Computed values

With r2SCAN+rVV10, we obtain for amorphous Si–Ba–O (29.6 at.% Si, 5.6 at.% Ba and 64.8 at.% O) (remark: a learned potential made the glass) a harmonic heat capacity (100 K) of 0.238 J/(g K), a harmonic heat capacity (150 K) of 0.351 J/(g K), a harmonic heat capacity (200 K) of 0.445 J/(g K), a harmonic heat capacity (250 K) of 0.522 J/(g K), a harmonic heat capacity (300 K) of 0.587 J/(g K) and a harmonic heat capacity (400 K) of 0.687 J/(g K).